Simulation summary

Formula, Symmetry, System, Method, Remark, Result
α-cristobalite SiO2(101) with a single-silanol density of 4.9 nm⁻², -, "band of the bend of CH bonded to two C and Hf (mixed with the C-C stretch of CH bonded to two C and Hf; the 4th highest in wavenumber of 6 such; 4 modes per cell) at the reacting site after the step O-H* + HfCp2Me2 → O-Hf(C5H5)2Me* + CH4, cell area 1.6 nm²", PBEsol, such values missed their lab check in r2SCAN+rVV10; the product may have lower forms, intensity-weighted mean harmonic frequency 1006 cm⁻¹
cubic Y2O3, Ia-3, "Al on Y's site next to N on O's site, charge +2, C1 symmetry, local vibrational mode: the 3rd highest of 5, shared by the defect's Al and N", HSE06 at r²SCAN's lattice, "its lab check passed, but had no case like this", ω_harm 685 cm⁻¹
4H-SiC(0001) slab with one OH adsorbed on every first-layer Si atom, -, "band of the bend of OH bonded to Mo and Si (the higher in wavenumber of 2 such; one mode per cell) at the reacting site after the step O-H* + MoO2Cl2 → O-MoO2Cl* + HCl, cell area 1.0 nm²", PBEsol, an idealized termination; the product may have lower forms, harmonic vibrational wavenumber ν̃ 1063 cm⁻¹
hydroxylated m-ZrO2(-111) surface at a bridging OH coverage of 4.5 nm⁻², -, "band of the O-H stretch of weakly hydrogen-bonded OH bonded to Zr (one mode per cell) at the reacting site after the step O-HfCl3* + H2O → O-HfCl2(OH)* + HCl (earlier: HfCl4 binds at O-H and loses Cl as HCl), cell area 1.3 nm²", PBEsol, such values missed their lab check in r2SCAN+rVV10; the product may have lower forms, harmonic vibrational wavenumber ν̃ 3626 cm⁻¹
cubic scandium oxide, -, "complex of a substitutional fluorine impurity at the oxygen site and hydrogen at an interstitial site (F_{O}–H_{i}), charge 0, C1 symmetry, local vibrational mode: the 2nd highest of 3", RPBE at r²SCAN's lattice, -, harmonic frequency calculated in the 80-atom host supercell with one k-point 1252 cm⁻¹
amorphous InGaZnO4 with 6.9 OH per nm², -, "band of the bend of OH bonded to Ga and Hf (the lower in wavenumber of 2 such; one mode per cell) at the reacting site after the step O-HfCl3* + H2O → O-HfCl2(OH)* + HCl (earlier: HfCl4 binds at O-H and loses Cl as HCl), 1.2 nm² cell", rev-vdW-DF2, "such values missed their lab check in r2SCAN+rVV10; one small patch, and a learned potential made the glass; other bonds also changed, which the equation doesn't show; the product may have lower forms", harmonic vibrational wavenumber ν̃ 671 cm⁻¹
hexagonal La2O3, P-3m1, "Si on La's site next to interstitial H, charge 0, Cs symmetry, local vibrational mode: the 2nd highest of 7", HSE06 at r²SCAN's lattice, -, harmonic frequency calculated in the 70-atom host supercell with one k-point 899 cm⁻¹
cubic gallium arsenide, -, "complex of a substitutional silicon impurity at the gallium site and a vacancy on the gallium sublattice (Si_{Ga}–V_{Ga}), charge -2, Cs symmetry, local vibrational mode: the highest of 3", PBEsol at r²SCAN's lattice, -, harmonic frequency calculated in the 64-atom host supercell with one k-point 387 cm⁻¹
2H-tungsten diselenide, -, "substitutional phosphorus impurity at the selenium site (P_{Se}), 2H polytype, at the measured lattice, charge -1, C3v symmetry, local vibrational mode: the 2nd highest of 2, 2-fold degenerate", RPBE, -, ω_harm 330 cm⁻¹
wurtzite GaN, P63mc, "B on Ga's site next to interstitial Ga, charge +1, Cs symmetry, local vibrational mode: the highest of 2, mainly a stretch of N-B", PBEsol at r²SCAN's lattice, -, ω_harm 1745 cm⁻¹
c-indium oxide, -, "complex of a substitutional silicon impurity at the indium site and a substitutional silicon impurity at the indium site (Si_{In}–Si_{In}), charge +2, C1 symmetry, local vibrational mode: the 2nd highest of 8 found about its light atoms, mainly a stretch of O-Si", HSE06 at r²SCAN's lattice, "its lab check passed, but had no case like this; further local modes may be missing", ω_harm 813 cm⁻¹
pristine Ir(111), -, "band of the rock of CH3 bonded to C (mixed with the twist of CH2 bonded to C and Ir; twist of CH2 bonded to C and Zn; the highest in wavenumber of 3 such; 2 modes per cell) at the reacting site after the step ZnEt2 → ZnEt* + Et*, cell area 1.0 nm²", r²SCAN+rVV10, such values missed their lab check in r2SCAN+rVV10; noisy force constants; the product may have lower forms, intensity-weighted mean harmonic frequency 1233 cm⁻¹; harmonic wavenumber with deuterium substituted for hydrogen 969 cm⁻¹
Si(100)-(2×1)-H phase with all dimers doubly occupied as H–Si–Si–H, -, "band of the C-C stretch of CH3 bonded to C (the 3rd highest in wavenumber of 3 such; 2 modes per cell) at the reacting site after the step Si-H* + Mo(NtBu)2(NMe2)2 → Si-Mo(NtBu)2(NMe2)* + HNMe2, cell area 1.2 nm²", r²SCAN+rVV10, the product may have lower forms, intensity-weighted mean harmonic frequency 815 cm⁻¹; harmonic wavenumber with deuterium substituted for hydrogen 704 cm⁻¹
periclase (magnesium oxide), -, "complex of a substitutional lithium impurity at the magnesium site and a substitutional nitrogen impurity at the oxygen site (Li_{Mg}–N_{O}), charge +3, Cs symmetry, local vibrational mode: the highest of 3", RPBE at r²SCAN's lattice, "its lab check passed, but had no case like this", ω_harm 977 cm⁻¹
rutile tin dioxide, "P42/mnm, tetragonal", "complex of a substitutional indium impurity at the tin site and a substitutional nitrogen impurity at the oxygen site (In_{Sn}–N_{O}), charge +3, C1 symmetry, further mode above the host's phonon bands: the highest of 2, largest on an O with 1 In, 2 Sn and 1 O as neighbours", r²SCAN, -, ω_harm 806 cm⁻¹
"HfO2(-111) (monoclinic, hydroxylated, terminal OH 2.3/nm², bridging OH 2.3/nm²)", -, "band of the bend of OH bonded to two Hf (the 3rd highest in wavenumber of 3 such; one mode per cell) at the reacting site after the step O-H* + HfBr4 → O-HfBr3* + HBr, cell area 1.3 nm²", r²SCAN+rVV10, such values missed their lab check in r2SCAN+rVV10; the product may have lower forms, harmonic vibrational wavenumber ν̃ 787 cm⁻¹